Computed values

Task: estimate the hybrid DFT (HSE06) result for cubic MnIrCoAl [No. 216].
Answer: calculated band-gap energy 0.00 eV

Q: What does PBEsol+DMFT give for tetragonal MnAu9Cu2 [No. 123] (at a pressure of 15 GPa)?
A: The highest long-lived on-site d-electron moment in the paramagnetic (PM) phase is 3.953 μB and the maximum equal-time d-shell moment is 4.033 μB.

Task: estimate the DFT (r2SCAN) result for orthorhombic In3B2AsSb4 [No. 44].
Answer: formation energy per atom 0.21 eV per atom

Task: estimate the PBEsol+DMFT result for trigonal MgLaNi2Sb2 [No. 164] (lattice parameters set to MgLaNi2As2 values).
Answer: calculated band-gap energy 0.00 eV